Simulation summary

In the lab, Si (Fd-3m) shows a superconducting temperature of 0.4 K (heavily boron-doped). At the r2SCAN level, silicon shows an electron-phonon coupling λ with 0.1 holes per atom in r2SCAN of 0.35, a logarithmic mean energy of the phonons that couple with 0.1 holes per atom in r2SCAN of 31.8 meV, a superconducting temperature by anisotropic theory with 0.1 holes per atom in r2SCAN of 0.5 K and a superconducting temperature with 0.1 holes per atom in r2SCAN of 0.5 K. At the r2SCAN level, BiGd3O3 in C2/m shows a density of 8.81 g/cm³, an energy above competing phases of 8 meV/atom and a cohesive energy of 6.23 eV/atom. According to phonons alone in PBEsol, with the spins held in order, at 300 K, NiPd3 in I4/mmm has a phonon-limited mean free path of electrons at 300 K of 41.9 nm and a phonon-limited resistivity at 300 K of 4.69 μΩ cm. According to r2SCAN, PbTiS3 in Pnma has a volume of 22.1 Å³/atom. According to Boltzmann equation in r2SCAN, with Si's mass set to 72.6, As2Si5Zn in P-4m2 (temperature: 300, mass of: Si, mass: 72.6) has a share of the lattice thermal conductivity that is tunnelling between modes at 300 K by the Boltzmann equation in r2SCAN, with one element's mass changed of 0.30 %, a share of the heat-carrying phonons' scattering that is by four-phonon collisions at 300 K by the Boltzmann equation in r2SCAN, with one element's mass changed of 7.9 %, a free path beyond which half of the heat is carried at 300 K by the Boltzmann equation in r2SCAN, with one element's mass changed of 177.0 nm, a lattice thermal conductivity along a at 300 K by the Boltzmann equation in r2SCAN, with one element's mass changed of 35.02 W/(m K), a lattice thermal conductivity along b at 300 K by the Boltzmann equation in r2SCAN, with one element's mass changed of 35.02 W/(m K) and a lattice thermal conductivity along c at 300 K by the Boltzmann equation in r2SCAN, with one element's mass changed of 22.59 W/(m K). At the r2SCAN, for the best-conducting or the mean polarisation level, Cd4Cu4InPd in R3m shows an energy of the lowest plasmon for the best-conducting or the mean polarisation of 10.66 eV. At the r2SCAN+U+rVV10 level, β-titanium trichloride in P63/mcm shows a bulk modulus of 16 GPa. According to PBE0, of the electrons alone, at long wavelengths, Mg2O8Ti3 in P-1 has a birefringence of 0.356 and a refractive index of 2.046. At the r2SCAN+U level, CsNiO2 in P622 shows a largest atomic moment of 0.82 μB, a magnetisation of 0.00 T and a lead of parallel spins over the best other order of -4.1 meV per magnetic atom. According to HSE06, As4CuGaGeSi in I-4 (temperature: 300) has a lattice thermal conductivity along c at 300 K by the Boltzmann equation in HSE06 of 21.86 W/(m K). According to r2SCAN, MgTi2N3 in Immm has a width of the hyperbolic range of photon energy of 0.01 eV, a chroma C* of 7, a lightness L* of 53, a redness a* of 0.00, a yellowness b* of -7 and a least plasma energy over polarisations of 3.64 eV. At the r2SCAN level, HgZn3 in Pnma shows a volume of 17.3 Å³/atom.